r²SCAN run on PtPd2Ag6 intermetallic [No. 12], Au dopant on an Ag site (next to 8 Ag, 1 Pd and 3 Pt), doped with 8.33% gold finished: density of states within about 0.4 eV of the Fermi level = 0.297 states/eV per atom